Computed values

At the r2SCAN meta-GGA level, TiFeCoGe (space group No. 216) shows a net moment of 0.00 μB/atom.

According to r2SCAN meta-GGA, NiPd5Cu4 (space group No. 123) has a net moment of 0.00 μB/atom.

According to r2SCAN meta-GGA, K2UOs3O12 (space group C2) has a net moment of 0.00 μB/atom.

At the r2SCAN+rVV10 level, Pt(HF2)F4 (space group No. 12) shows a net moment of 0.00 μB/atom.

At the r2SCAN meta-GGA level, Co2MoGa (space group No. 225) shows a net moment of 0.75 μB/atom.

According to r2SCAN meta-GGA, Co4Pd3 (space group No. 139) has a net moment of 1.24 μB/atom.

According to r2SCAN+rVV10, RaAgAmTe3 (space group No. 63) has a net moment of 0.00 μB/atom.

At the r2SCAN meta-GGA level, Fe2IrCu (space group No. 123) shows a net moment of 0.00 μB/atom.